aqueous reaction Si(OH)₃-CH₃ + H2O (Si–C cleavage, low-k organosilicate cluster model), 3 further explicit waters, in pure water, a second alternative to the lowest path found, dissociative path / r²SCAN-D4/SMD//B3LYP-D4 (remark: this method missed its lab check) / Gibbs energy of activation at 25 °C taken as the largest increase from the reactants or any preceding minimum 181.8 kJ mol⁻¹
F⁻ attack on a Ge(SiH₃)(OH)₂-SiH₃ cluster representing SiGe with Ge–Si bond rupture in aqueous medium, 1 further explicit water, etchant at 1 mol/L, associative path / r²SCAN-D4/SMD//B3LYP-D4 (remark: this method missed its lab check; with so few waters the separated reactants lie too high, so the etchant seems too reactive; ωB97M-V's barriers for Ge and SiGe are far above those from measured etch rates) / Gibbs energy of activation at 25 °C taken as the largest increase from the reactants or any preceding minimum 87.8 kJ mol⁻¹ / per-bond log10 TST rate (rate in s⁻¹) for 1 M etchant at T = 25 °C -2.6